r2SCAN meta-GGA gives LaPtAl₁₁ (C2/m, No. 12) a ħω_p of 5.76 eV, a root-mean-square Fermi velocity of 7.27 ×10⁵ m/s, a λ × ρ0 of 11.5 ×10⁻¹⁶ Ω m², a minimum plasma frequency of 4.81 eV, a largest intraband plasma frequency of 6.54 eV and a ρλ along the most favorable axis of 9.40 ×10⁻¹⁶ Ω m².
r2SCAN meta-GGA gives YScCr2B8 (P2/m) a ħω_p of 0.76 eV, a root-mean-square Fermi velocity of 2.35 ×10⁵ m/s, a λ × ρ0 of 209 ×10⁻¹⁶ Ω m², a minimum plasma frequency of 0.64 eV, a largest intraband plasma frequency of 0.81 eV and a ρλ along the most favorable axis of 179 ×10⁻¹⁶ Ω m².
r2SCAN meta-GGA gives In₅Sn₇ (Pmm2, No. 25) a ħω_p of 7.37 eV, a root-mean-square Fermi velocity of 10.7 ×10⁵ m/s, a λ × ρ0 of 10.3 ×10⁻¹⁶ Ω m², a minimum plasma frequency of 6.66 eV, a largest intraband plasma frequency of 7.97 eV and a ρλ along the most favorable axis of 8.70 ×10⁻¹⁶ Ω m².
r2SCAN meta-GGA predicts that Ag₂ZnGa₃ (C2/m, No. 12) has a ħω_p of 7.73 eV, a root-mean-square Fermi velocity of 11.6 ×10⁵ m/s, a λ × ρ0 of 10.1 ×10⁻¹⁶ Ω m², a minimum plasma frequency of 6.52 eV, a largest intraband plasma frequency of 8.37 eV and a ρλ along the most favorable axis of 8.70 ×10⁻¹⁶ Ω m².
r2SCAN meta-GGA gives Fe₃Zn₄ (P6₃/m, No. 176) a ħω_p of 5.27 eV, a root-mean-square Fermi velocity of 6.15 ×10⁵ m/s, a λ × ρ0 of 13.8 ×10⁻¹⁶ Ω m², a minimum plasma frequency of 4.48 eV, a largest intraband plasma frequency of 6.57 eV and a ρλ along the most favorable axis of 9.19 ×10⁻¹⁶ Ω m².
r2SCAN meta-GGA predicts that Hf₂Pt₉Sn (P4/mmm, No. 123) has a ħω_p of 1.70 eV, a root-mean-square Fermi velocity of 2.92 ×10⁵ m/s, a λ × ρ0 of 55.5 ×10⁻¹⁶ Ω m², a minimum plasma frequency of 1.36 eV, a largest intraband plasma frequency of 1.84 eV and a ρλ along the most favorable axis of 48.1 ×10⁻¹⁶ Ω m².
r2SCAN+rVV10 gives ordered Ba₀.₅Sr₀.₅As₃ (Cm, No. 8) a ħω_p of 0.96 eV, a root-mean-square Fermi velocity of 3.77 ×10⁵ m/s, a λ × ρ0 of 211 ×10⁻¹⁶ Ω m², a minimum plasma frequency of 0.50 eV, a largest intraband plasma frequency of 1.34 eV and a ρλ along the most favorable axis of 114 ×10⁻¹⁶ Ω m².
r2SCAN meta-GGA predicts that PtSbSe (P2₁3, No. 198) has a ħω_p of 3.35 eV, a root-mean-square Fermi velocity of 4.45 ×10⁵ m/s and a λ × ρ0 of 21.4 ×10⁻¹⁶ Ω m².
r2SCAN meta-GGA predicts that HfFe₄Ni₁₅ (P4/mmm, No. 123) has a ħω_p of 3.86 eV, a root-mean-square Fermi velocity of 3.35 ×10⁵ m/s, a λ × ρ0 of 15.9 ×10⁻¹⁶ Ω m², a minimum plasma frequency of 2.76 eV, a largest intraband plasma frequency of 4.30 eV and a ρλ along the most favorable axis of 12.6 ×10⁻¹⁶ Ω m².
r2SCAN meta-GGA gives MgCrRh₆ (P4/mmm, No. 123) a ħω_p of 4.42 eV, a root-mean-square Fermi velocity of 3.25 ×10⁵ m/s, a λ × ρ0 of 9.41 ×10⁻¹⁶ Ω m², a minimum plasma frequency of 3.79 eV, a largest intraband plasma frequency of 4.71 eV and a ρλ along the most favorable axis of 8.48 ×10⁻¹⁶ Ω m².
r2SCAN+U predicts that LaMn₃Ti₄O₁₂ (Im3̄, No. 204) has a ħω_p of 1.63 eV, a root-mean-square Fermi velocity of 2.77 ×10⁵ m/s, a λ × ρ0 of 52.2 ×10⁻¹⁶ Ω m² and a spin polarisation of the current of 100 %.
r2SCAN meta-GGA predicts that Cu5GaP (P4/mmm) has a ħω_p of 6.46 eV, a root-mean-square Fermi velocity of 8.36 ×10⁵ m/s, a λ × ρ0 of 10.3 ×10⁻¹⁶ Ω m², a minimum plasma frequency of 6.13 eV, a largest intraband plasma frequency of 6.61 eV and a ρλ along the most favorable axis of 9.82 ×10⁻¹⁶ Ω m².
r2SCAN meta-GGA gives Y₅Pd₂Ga (I4/mcm, No. 140) a ħω_p of 2.08 eV, a root-mean-square Fermi velocity of 2.07 ×10⁵ m/s, a λ × ρ0 of 26.2 ×10⁻¹⁶ Ω m², a minimum plasma frequency of 2.02 eV, a largest intraband plasma frequency of 2.20 eV and a ρλ along the most favorable axis of 24.2 ×10⁻¹⁶ Ω m².
r2SCAN meta-GGA gives Mg4CuZn2 (R-3m) a ħω_p of 6.99 eV, a root-mean-square Fermi velocity of 10.5 ×10⁵ m/s, a λ × ρ0 of 11.1 ×10⁻¹⁶ Ω m², a minimum plasma frequency of 6.50 eV, a largest intraband plasma frequency of 7.23 eV and a ρλ along the most favorable axis of 10.4 ×10⁻¹⁶ Ω m².
r2SCAN meta-GGA gives ScPt₆Zn₅ (Cmmm, No. 65) a ħω_p of 5.61 eV, a root-mean-square Fermi velocity of 8.46 ×10⁵ m/s, a λ × ρ0 of 14.1 ×10⁻¹⁶ Ω m², a minimum plasma frequency of 4.50 eV, a largest intraband plasma frequency of 6.99 eV and a ρλ along the most favorable axis of 9.26 ×10⁻¹⁶ Ω m².
r2SCAN meta-GGA predicts that La₅Co₂Te (I4/mcm, No. 140) has a ħω_p of 2.07 eV, a root-mean-square Fermi velocity of 2.31 ×10⁵ m/s, a λ × ρ0 of 30.9 ×10⁻¹⁶ Ω m², a minimum plasma frequency of 1.50 eV, a largest intraband plasma frequency of 2.30 eV and a ρλ along the most favorable axis of 26.5 ×10⁻¹⁶ Ω m².
r2SCAN meta-GGA gives TaNbZn (Cmmm, No. 65) a ħω_p of 3.97 eV, a root-mean-square Fermi velocity of 4.35 ×10⁵ m/s, a λ × ρ0 of 14.6 ×10⁻¹⁶ Ω m², a minimum plasma frequency of 3.77 eV, a largest intraband plasma frequency of 4.15 eV and a ρλ along the most favorable axis of 12.3 ×10⁻¹⁶ Ω m².
r2SCAN meta-GGA predicts that Y₁₂MgCu₆ (Im3̄, No. 204) has a ħω_p of 1.27 eV, a root-mean-square Fermi velocity of 1.74 ×10⁵ m/s and a λ × ρ0 of 58.2 ×10⁻¹⁶ Ω m².
r2SCAN meta-GGA gives Sr₂MgPd₄P₃ (P4̄m2, No. 115) a ħω_p of 3.76 eV, a root-mean-square Fermi velocity of 4.54 ×10⁵ m/s, a λ × ρ0 of 16.9 ×10⁻¹⁶ Ω m², a minimum plasma frequency of 3.25 eV, a largest intraband plasma frequency of 4.00 eV and a ρλ along the most favorable axis of 14.4 ×10⁻¹⁶ Ω m².
r2SCAN meta-GGA predicts that Sc2Ni15Cu2 (R-3m) has a ħω_p of 3.38 eV, a root-mean-square Fermi velocity of 2.24 ×10⁵ m/s, a λ × ρ0 of 12.6 ×10⁻¹⁶ Ω m², a minimum plasma frequency of 3.34 eV, a largest intraband plasma frequency of 3.48 eV and a ρλ along the most favorable axis of 11.2 ×10⁻¹⁶ Ω m².
r2SCAN+rVV10 predicts that Sn3SbSe6 (P21/m) has a ħω_p of 1.67 eV, a root-mean-square Fermi velocity of 3.26 ×10⁵ m/s, a λ × ρ0 of 60.7 ×10⁻¹⁶ Ω m², a minimum plasma frequency of 0.99 eV, a largest intraband plasma frequency of 2.18 eV and a ρλ along the most favorable axis of 37.2 ×10⁻¹⁶ Ω m².
r2SCAN meta-GGA predicts that LaRhPd₂Al₄ (R3̄m, No. 166) has a ħω_p of 4.22 eV, a root-mean-square Fermi velocity of 5.49 ×10⁵ m/s, a λ × ρ0 of 16.0 ×10⁻¹⁶ Ω m², a minimum plasma frequency of 3.04 eV, a largest intraband plasma frequency of 4.70 eV and a ρλ along the most favorable axis of 13.5 ×10⁻¹⁶ Ω m².
r2SCAN meta-GGA gives Ti₄VPd (C2/m, No. 12) a ħω_p of 2.90 eV, a root-mean-square Fermi velocity of 2.90 ×10⁵ m/s, a λ × ρ0 of 18.1 ×10⁻¹⁶ Ω m², a minimum plasma frequency of 2.37 eV, a largest intraband plasma frequency of 3.33 eV and a ρλ along the most favorable axis of 14.2 ×10⁻¹⁶ Ω m².
r2SCAN meta-GGA predicts that Ti₆Co₂Ir (Immm, No. 71) has a ħω_p of 1.62 eV, a root-mean-square Fermi velocity of 1.21 ×10⁵ m/s, a λ × ρ0 of 25.6 ×10⁻¹⁶ Ω m², a minimum plasma frequency of 1.57 eV, a largest intraband plasma frequency of 1.69 eV and a ρλ along the most favorable axis of 23.9 ×10⁻¹⁶ Ω m².